Calculated properties

Q: What does PBEsol on HSE06 geometries give for an As vacancy defect complexed with As-site N (VAs–NAs) in zincblende gallium monoarsenide (charge 0, spin 1/2, about C1 symmetry, nucleus: As with 4 Ga at 2.43 to 2.56 Å, 2.56 Å from the atom with the most spin) (remark: this charge is never the stable one)?
A: The eQV_zz/h at the ⁷⁵As nucleus is 26.7 MHz and the Voronoi spin population of the atom is 0.065 electrons.